Computed values

Crystal	Case	Functional	Remark	log10(reaction probability per collision from the gas) at 300 °C, site blocking by the layer ignored
elementary step *N2H4 → 2 *NH2 on Mo(321) in the presence of 2.7 preadsorbed CH2CHCH2 species per nm²	supercell area of 1.11 nm²	harmonic transition-state theory on rev-vdW-DF2	this method missed its lab check on clean surfaces' barriers; any barrier to entering the layer is left out	0.0
reaction Ir(MeCp)(chd)* → Ir(chd)* + (MeCp)* on Ir(211) precovered with 7.7 O per nm²	1.82 nm² cell, chd: 1,3-cyclohexadiene	harmonic transition-state theory on rev-vdW-DF2	this method missed its lab check on clean surfaces' barriers; may be too fast, as any rise to the separated fragments isn't counted	0.0